DFT results

Q: What does r²SCAN+U shifted to the HSE06 gap give for RhCoAcO₆ (P312, no. 149)?
A: The refractive index at 589 nm (across c) is 1.47 and the refractive index at 589 nm (along c) is 0.94.

Task: estimate the r²SCAN+U+rVV10 shifted to the HSE06 gap result for MnCaKCl₆ (C2/c, no. 15).
Answer: refractive index at 589 nm (at 36° from a) 1.64, refractive index at 589 nm (at 39° from c) 1.86 and refractive index at 589 nm (along b) 1.91

Q: What does r²SCAN+rVV10 shifted to the HSE06 gap give for In₂Te₂S (Imm2, no. 44)?
A: The refractive index at 589 nm (along a) is 3.28, the refractive index at 589 nm (along b) is 3.38 and the refractive index at 589 nm (along c) is 3.24.

Task: estimate the r²SCAN+rVV10 shifted to the HSE06 gap result for Sr₅Sb₂O₂ (Ima2, no. 46).
Answer: refractive index at 589 nm (along a) 3.09, refractive index at 589 nm (along b) 3.20 and refractive index at 589 nm (along c) 3.13

Task: estimate the r²SCAN+rVV10 shifted to the HSE06 gap result for Pu₂ScTl₃Se₆ (C2/m, no. 12).
Answer: refractive index at 589 nm (at 28° from c) 2.97, refractive index at 589 nm (at 10° from a) 3.10 and refractive index at 589 nm (along b) 3.23

Task: estimate the r²SCAN+rVV10 shifted to the HSE06 gap result for C₂₆H₂₀CoN₁₀S₂ (C2/m, no. 12).
Answer: refractive index at 589 nm (perpendicular to the bc plane) 1.66, refractive index at 589 nm (along b) 1.78 and refractive index at 589 nm (along c) 1.96

Q: What does r²SCAN shifted to the HSE06 gap give for K2FeP2S6 (P21/c)?
A: The refractive index at 589 nm (nearly perpendicular to the ab plane) is 1.95, the refractive index at 589 nm (along b) is 2.02 and the refractive index at 589 nm (at 8° from a) is 2.22.

Q: What does r²SCAN+rVV10 shifted to the HSE06 gap give for CeTl₂S₂Br₂ (I4/mmm, no. 139)?
A: The refractive index at 589 nm (across c) is 2.71 and the refractive index at 589 nm (along c) is 2.65.

Task: estimate the r²SCAN+U shifted to the HSE06 gap result for CrCd₂NaF₈ (Cmmm, no. 65).
Answer: refractive index at 589 nm (along a) 1.49, refractive index at 589 nm (along b) 1.51 and refractive index at 589 nm (along c) 1.52

Task: estimate the r²SCAN+rVV10 shifted to the HSE06 gap result for Al₂Mg₂Se₅ (P3̄m1, no. 164).
Answer: refractive index at 589 nm (across c) 2.47 and refractive index at 589 nm (along c) 2.56

Experiment gives AsS (realgar, P21/c) a refractive index of 2.6 (at 589 nm).
Task: estimate the r²SCAN+rVV10 shifted to the HSE06 gap result for AsS (C2/m, no. 12).
Answer: refractive index at 589 nm (at 3° from c) 2.63, refractive index at 589 nm (along b) 3.20 and refractive index at 589 nm (nearly perpendicular to the bc plane) 3.37

Task: estimate the r²SCAN shifted to the HSE06 gap result for Al2CrS4 (I-4).
Answer: refractive index at 589 nm (across c) 2.27 and refractive index at 589 nm (along c) 2.22

Task: estimate the r²SCAN shifted to the HSE06 gap result for YSr₂SbO₆ (R3̄, no. 148).
Answer: refractive index at 589 nm (across c) 1.90 and refractive index at 589 nm (along c) 1.88

Q: What does r²SCAN shifted to the HSE06 gap give for CaIrF₆·2H₂O (P2₁/c, no. 14)?
A: The refractive index at 589 nm (perpendicular to the bc plane) is 1.59, the refractive index at 589 nm (along b) is 1.61 and the refractive index at 589 nm (along c) is 1.63.

Task: estimate the r²SCAN shifted to the HSE06 gap result for BeSiP₂ (I4̄2d, no. 122).
Answer: refractive index at 589 nm (across c) 3.11 and refractive index at 589 nm (along c) 3.12

Q: What does r²SCAN+rVV10 shifted to the HSE06 gap give for C₆H₁₇AsN₂O₅ (P1̄, no. 2)?
A: The refractive index at 589 nm (at 40° from b) is 1.60, the refractive index at 589 nm (at 20° from a) is 1.60 and the refractive index at 589 nm (at 20° from c) is 1.64.

Q: What does r²SCAN shifted to the HSE06 gap give for Sm₂GeB₂O₈ (Pbcn, no. 60)?
A: The refractive index at 589 nm (along a) is 1.88, the refractive index at 589 nm (along b) is 1.84 and the refractive index at 589 nm (along c) is 1.84.

Task: estimate the r²SCAN+rVV10 shifted to the HSE06 gap result for CdKBr₂Cl (P2₁/m, no. 11).
Answer: refractive index at 589 nm (at 21° from a) 1.83, refractive index at 589 nm (at 30° from c) 1.84 and refractive index at 589 nm (along b) 1.87

Task: estimate the r²SCAN+rVV10 shifted to the HSE06 gap result for PbAtBr₂ (C2/m, no. 12).
Answer: refractive index at 589 nm (along b) 2.16, refractive index at 589 nm (at 26° from a) 2.23 and refractive index at 589 nm (at 47° from c) 2.98

Task: estimate the r²SCAN shifted to the HSE06 gap result for Ga₃AgK₂F₁₂ (R3̄m, no. 166).
Answer: refractive index at 589 nm (across c) 1.44 and refractive index at 589 nm (along c) 1.46

Task: estimate the r²SCAN shifted to the HSE06 gap result for Al₄GeS₇ (Pmn2₁, no. 31).
Answer: refractive index at 589 nm (along a) 2.29, refractive index at 589 nm (along b) 2.28 and refractive index at 589 nm (along c) 2.24

Task: estimate the r²SCAN+U shifted to the HSE06 gap result for AlMnGeO₅ (Pnnm, no. 58).
Answer: refractive index at 589 nm (along a) 1.74, refractive index at 589 nm (along b) 1.83 and refractive index at 589 nm (along c) 1.88

Q: What does r²SCAN+rVV10 shifted to the HSE06 gap give for C₁₂H₃₀Cl₃CoN₆ (R3̄, no. 148)?
A: The refractive index at 589 nm (across c) is 1.73 and the refractive index at 589 nm (along c) is 1.69.

Task: estimate the r²SCAN shifted to the HSE06 gap result for Sr₂AsO₄Br (Pbcm, no. 57).
Answer: refractive index at 589 nm (along a) 1.81, refractive index at 589 nm (along b) 1.78 and refractive index at 589 nm (along c) 1.79